Calculated properties

BaZn(CO3)2 (R-3), (0001) surface, ending in half a plane of Zn over CO3 by r²SCAN -> E$_{surf}$ 0.54 J/m2